[LDA] cubic Ag4SO [P-43m, cubic]: max. Γ phonon freq. (computed cell) = 554.5 cm⁻¹
[GGA-PBEsol] monoclinic AuAlS3 [Cc, monoclinic]: E_form = -0.4 eV atom⁻¹
[PBE+D3] trigonal CaAl2Si2 [P-3m1, trigonal], Ga_Al, dopant: Ga, 25%: electronic DOS in a window of about ±0.4 eV centered on the Fermi energy = 0.145 states/eV per atom
[GGA-PBE] L12 Ni3Mn(111) surface, slab thickness = 4.0 Å (remark: doubtful: it includes the strain energy of another functional's geometry): E_surf = 2.0 J m-2
[HSE06@PBE] ilmenite-type LiAsO3 [R-3], Cl substituting for O, 1 in 24: total spin moment ms of the cell = 1 Bohr magnetons, highest spin moment of any atom = 0.240 Bohr magnetons
[GGA-PBE] tetragonal Li2Mg3As2S [P4/mmm, tetragonal]: electronic DOS in a window of about ±0.4 eV centered on the Fermi energy = 0.181 states/eV per atom
[LDA] cubic PtNiSi(110) surface [F-43m, cubic], slab thickness = 3.9 Å: electronic DOS in a window of about ±0.2 eV centered on the Fermi energy = 0.559 states/eV per atom
[optB88-vdW] cubic TiPtSi(110) surface [F-43m, cubic], slab thickness = 10.4 Å: EA = 3.9 eV
[AM05] orthorhombic Na3Ag2F5 [Immm, orthorhombic], O_F (site 1 of 3), dopant: O, 10% (remark: doubtful): computed maximum gap around the Fermi energy = 0.626 eV
[GGA-PBE] NaTl-type LiCd(111) surface [Fd-3m, cubic], slab thickness = 3.9 Å: mean distance to the closest neighbouring atom = 2.694 angstrom, slab thickness between the outermost nuclei = 2.639 angstrom, shortest interatomic distance d_min = 2.639 angstrom
[SevenNet-l3i5 (machine-learned potential)] tetragonal SrNi2As2 [I4/mmm, tetragonal], Vac_Ni⁰, +1.2% biaxial strain in the (001) plane of the ordered structure, 25-atom supercell, referenced to the pure elements: E_form = 0.7 eV
[GGA-PBE] lonsdaleite Ge(10-10) surface, H-terminated 10.4 Å slab: EA = 3.6 eV
[SevenNet-l3i5 (machine-learned potential)] cubic IrSi(001) surface [P213, cubic], slab thickness = 4.7 Å: E_surf = 0.9 J m-2
[GGA-PBEsol] Pt3SSe5, N_S in a sheet, 1/4 substitution: substitutional energy = 3.1 eV
[rSCAN] Hf5ZrN6 [P-6m2] (remark: doubtful: it includes the strain energy of another functional's geometry): E_form = -1.9 eV atom⁻¹
[PBEsol+U] hexagonal TiO(11-20) surface [P-6m2, hexagonal], slab thickness = 4.2 Å: vacuum work function = 3.6 eV; vs experiment: TiO (phase not stated): work function 4.7 eV (photoemission spectroscopy)